PBEsol predicts that Pb2SnSSe2 in #164 ((10-10) plane strained biaxially by +2%) (remark: without LO-TO splitting) has a highest phonon wavenumber at q = 0 (without LO–TO splitting) of 198 cm⁻¹.
GFN1-xTB (tight binding) gives SnSi4Ge5 in #44 (remark: doubtful: the gap is so narrow that the bands may be inverted) a hole effective mass (harmonic mean over directions) of 0.308 m_0.
SevenNet-l3i5 (machine-learned potential) predicts that ScZrTaO6 in P42nm has a volume per atom of 12.5 Å3/atom.
optB88-vdW gives Ir2SnPb3 in #224 (applied [001]–[110] shear of +1.5%) a strain energy per atom of 0.186 meV per atom and a shearing stress (τ) of 0.247 GPa.
SevenNet-0+D3(BJ) (machine-learned potential) predicts that Hg7Se6Te in #160 (P = 0.5 GPa) (remark: without LO-TO splitting) has a highest phonon wavenumber at q = 0 (without LO–TO splitting) of 174 cm⁻¹.
PBEsol gives Cu2HfP2 in #164 a volume per atom of 14.8 Å3/atom.
PET-OMat-S+D3(BJ) (machine-learned potential) predicts that NaScS2 in P-3m1 (remark: without LO-TO splitting) has a highest phonon wavenumber at q = 0 (without LO–TO splitting) of 363 cm⁻¹.
SevenNet-0+D3(BJ) (machine-learned potential) gives In3Ga3SSe5 in #8 ((001) plane strained biaxially by +0.5%) a volume per atom of 27.0 Å3/atom.
PET-OMat-S (machine-learned potential) predicts that SnSi11 in P-4m2 has an E_form of 0.05 eV atom⁻¹.
PBEsol gives PdRh3Co6 in #38 a ΔH_mix relative to Rh2Co3 (I4/mmm) and Pd2Co3 (I4/mmm) of 21.65 meV per atom, a ν (Hill average) of 0.290, a longitudinal acoustic velocity (polycrystalline average) of 6.086 km/s, a polycrystalline shear wave velocity of 3.309 km/s and a Debye temperature ΘD from the average sound velocity of 481.7 K.
mTASK gives SrBa3S4 in #166 a hole effective mass (harmonic mean over directions) of 0.913 m_0.
r²SCAN gives Co6CuRuAl4 in I4mm (remark: doubtful: it relaxed to a cell whose proportions differ from the given one's by over 8%) an incompressibility of 157 GPa.
HSE06 gives LaRu2Si2B in #123 (at the lattice parameters of LaRu2Al2B) a density of electronic states g(E) within roughly 0.2 eV on either side of the Fermi level of 0.307 states/eV per atom.
r²SCAN gives GeC in R-3m (-1% biaxial strain in the (0001) plane) a minimum optical phonon frequency ω_min at the Γ point (imaginary modes negative) of 141.3 cm⁻¹, a directionally averaged lattice thermal conductivity κL at 300 K of 164.6 W m-1 K-1, an in-plane (⊥ c) lattice thermal conductivity at 300 K of 176.1 W m-1 K-1, a κL along the c axis at 300 K of 141.6 W m-1 K-1 and a directionally averaged lattice thermal conductivity at 300 K without isotope scattering of 263.1 W m-1 K-1.
r²SCAN predicts that NiSiO3 in R-3 (-2.25% uniaxial strain along [0001], other dimensions held) has a net magnetization of 0.40 μ_B/atom.
PBEsol predicts that AgCu2AsS4 in #31 (remark: doubtful: the gap is so narrow that the bands may be crossed or inverted) has a calculated minimum direct energy gap of 0.061 eV.